Computed values

We ran rev-vdW-DF2 on Hf4SnS7Se3 (P3m1) (+2.4% uniaxial strain along [11-20]) and found that its mean atomic volume is 23.4 Å³ per atom.